Computed values

Compound  Symmetry  Theory  ε∞ (polaron model input)
Ba2Se2S  I41md  perturbation theory for the dielectric response (r2SCAN)  5.79